{"formula": "two-step thermal ALD recipe for Ru on Ru(101̄5) (Ru(η4-C4H6)(PhEt) → HCOOH)", "case": "doses: 10 Pa for 2 s then 100 Pa for 10 s, with 5 s purges, PhEt: ethylbenzene", "xc": "a mean-field microkinetic model on RPBE//rev-vdW-DF2 (worse than guessing on published processes)", "remark": "this model missed its lab check; every site acts as a step edge in the model; the precursor already loosens a ligand as it lands; the model has no sink for the precursor's carbon, so any that stays limits growth; no growth of Ru, with solid C favoured; that may be false, as this functional puts deposition too far uphill", "net number of Ru atoms deposited per unit area per cycle at 100 °C [atoms/nm²]": 0.00}